| crystal | space group | system | functional | remark | result |
|---|---|---|---|---|---|
| FePtO4 | Imm2, orthorhombic | - | DFT (LDA) | - | computed band-gap energy 0.00 eV |
| Ta2W3Ti2 | R-3m, rhombohedral | - | RPA@r²SCAN | - | E_form 0.05 eV per atom |
| Al4ZrTi2O12 | R-3 | - | rigid-ion Morse (force field) | - | average volume per atom 9.7 Å³/atom |
| Ag3HfF7 | Cm, monoclinic | - | DFT-r2SCAN | doubtful: it includes the strain energy of another functional's geometry | E_form -2.53 eV per atom |
| TaMo8 | I4/mmm, tetragonal | at 4.5 GPa | MACE-MPA-0 (machine-learned potential) | - | average volume per atom 15.7 Å³/atom |
| SrZrSe3 | Pnma | +1% uniaxial strain along [001] | DFT-PBEsol | doubtful: the gap is so narrow that the bands may be inverted | electron effective mass 0.43 mₑ |
| TiNb2Sn | P42/mmc, tetragonal | - | DFT-r2SCAN | - | average volume per atom 18.4 Å³/atom |
| TiNi5Cu10 | Cmmm | - | DFT-r2SCAN | - | average volume per atom 11.4 Å³/atom |